Crystal & Symmetry & Case & Functional & Remark & Result \\
\hline
tetragonal Ta4FeP & #124 & Nb atom occupying a Ta lattice site, 1 in 16 & DFT-PBEsol & - & density of states within about 0.4 eV of the Fermi level 0.854 states/eV per atom \\
tetragonal Rb4SSe & #123 & - & ωB97X & - & theoretical widest gap near the Fermi level 6.590 eV; theoretical gap between filled and empty levels 6.590 eV \\
SrIr2O6 & P-31m & Fe substituting for Ir, 1 in 6 & DFT (r2SCAN) & doubtful & lattice constant a 5.221 Å; lattice constant c 5.258 Å; mean distance from the doped site to its 6 nearest neighbours 1.862 Å; change in volume per atom -2.069 % \\
(100)-oriented tetragonal Ba2Y2Ge2O surface & #139 & 4.6 Å film & HISS & - & ionization energy 1.90 eV \\
(10-10)-oriented rhombohedral Pt3Te2 surface & #155 & 7.8 Å film & hybrid DFT (HSE06) & - & theoretical band gap 0.00 eV \\
Sr2InSbO6 & P21/c & neutral Sr-on-Sb antisite, 40-atom cell, from the pure elements & MACE-MPA-0 (machine-learned potential) & - & formation energy 4.16 eV \\
Zr5FePt2 & Pbam & (100) surface, 10.7 Å film & rMS-RPBEl & doubtful: it includes the strain energy of another functional's geometry & surface energy 1.48 J/m2 \\
rhombohedral Ba2AgCu & #160 & neutral Ba-site vacancy (site 1 of 2), 28-atom cell & hybrid DFT (HSE06) & - & density of states within about 0.4 eV of the Fermi level 0.634 states/eV per atom \\
rhombohedral Mg2PtGaO6 & #146 & Si atom occupying a Ga lattice site, 1 in 4 & OFR2 & - & density of states within about 0.4 eV of the Fermi level 0.386 states/eV per atom \\
rhombohedral Ga6AlP6As & #160 & neutral P-on-Ga antisite (site 5 of 6), 42-atom cell, from the pure elements & vdW-DF2 & doubtful: it includes the strain energy of another functional's geometry & formation energy 2.78 eV \\
cubic V6AlSn & #200 & - & HISS & - & density of states within about 0.4 eV of the Fermi level 0.900 states/eV per atom \\
(11-20)-oriented rhombohedral La4AuAg2Ga surface & #166 & 7.9 Å film & DFT (LDA) & doubtful: it includes the strain energy of another functional's geometry & surface energy 0.96 J/m2 \\
La2Zr2O7 & Fd-3m & Mn substituting for Zr, 1 in 8 & r2SCAN+rVV10 & - & substitution energy 5.51 eV \\
(001)-oriented monoclinic Au8InSn2 surface & #12 & 19.3 Å film & DFT (r2SCAN) & doubtful: the cells may differ in a second way, such as a distortion that only some of them made, so their differences needn't come from the stated change & density of states within about 0.2 eV of the Fermi level 0.358 states/eV per atom \\
rhombohedral IrCo2NiGa4 & #166 & - & MACE-MPA-0 (machine-learned potential) & - & volume 12.8 Å³/atom \\
monoclinic Li4Ba3Bi4 & #12 & neutral Bi-site vacancy (6-fold site), 33-atom cell, from the pure elements & hybrid DFT (HSE06) & doubtful: it includes the strain energy of another functional's geometry & formation energy 2.76 eV \\